Computed values

| formula | system | functional | Hirshfeld atomic charge of B [e] | Hirshfeld net atomic charge of each hydrogen atom bonded only to the central boron atom [e] | Hirshfeld charge on the methylamido ligand [e] | Hirshfeld spin population on the B atom | Hirshfeld spin population per terminal H on the central B | Hirshfeld spin population on the methylamido ligand |
|---|---|---|---|---|---|---|---|---|
| gaseous BH2(NHMe)⁺ | doublet, cation of: (methylamino)borane | ωB97X-D3(BJ) | 0.35 | 0.02 | 0.62 | 0.07 | 0.05 | 0.84 |